DFT results

[a mean-field microkinetic model on r2SCAN+rVV10//rev-vdW-DF2 (worse than guessing on published processes)] RuF₅/SiH₄ thermal ALD process for Ru on Ru(0001), doses: 10 Pa for 2 s then 100 Pa for 10 s, with 5 s purges (remark: this model missed its lab check; some by-products' volatility is assumed): lowest temperature of the ALD window (scanned from 50 to 400 °C) = 125 °C, highest temperature of the ALD window (scanned from 50 to 400 °C) = 400 °C
[r2SCAN+rVV10] amorphous SiO2 with 4.1 OH per nm², CF3C2H4SH adsorbed, 1.45 nm² cell (remark: one patch of a glass that a learned potential made; the slab has a lower form): change in the cell's dipole moment on adsorption (positive if its positive end points outward) = 0.00 e Å, zero-point correction to the adsorption energy = 0.03 eV, harmonic entropy of adsorption (250 °C, 1 bar) = -177 J/(mol K)
[r2SCAN+rVV10] clean (001) surface of C54-TiSi₂, reaction BuPO3H2 → O2P(OH)Bu* + H* (by O-H scission; BuPO3H2 = butylphosphonic acid), 1.57 nm² of surface per supercell (remark: the slab has a lower form): Bader charge of the reacting Ti atom at the transition state = 1.44 e, Bader charge of the reacting Si atom at the transition state = -0.44 e, Bader charge of the reacting H atom at the transition state = 0.17 e
[harmonic transition-state theory on optB88-vdW//rev-vdW-DF2] elementary step star-C4(ads) → CCC(ads) + C(ads) on Mo(110), star-C4: three bare carbon atoms around a fourth (remark: the same calculation in rev-vdW-DF2 missed its lab check on barriers): log10 of the forward rate constant in s⁻¹ (200 °C) = 10.3, log10 of the forward rate constant in s⁻¹ (300 °C) = 10.9, log10 of the forward rate constant in s⁻¹ (400 °C) = 11.2, log10 of the backward rate constant in s⁻¹ (300 °C, per site at unit coverages) = -3.0